GGA-PBEsol predicts that MnRu2Zn [Fm-3m] (remark: not the ground state) has an electronic DOS in a window of about ±0.2 eV centered on the Fermi energy of 1.158 states/eV per atom, a ⟨vF⟩ of 2.699 10⁵ m/s, a spin polarisation of the electronic states near the Fermi level of 21.15 %, a Hill-averaged shear modulus GH of 74.59 GPa, a Hill-averaged Young's modulus of 202.4 GPa and an elastic stiffness c11 of 269.9 GPa. HISS predicts that Hf6NiBi2 [P-62m] has an electronic DOS in a window of about ±0.2 eV centered on the Fermi energy of 0.429 states/eV per atom.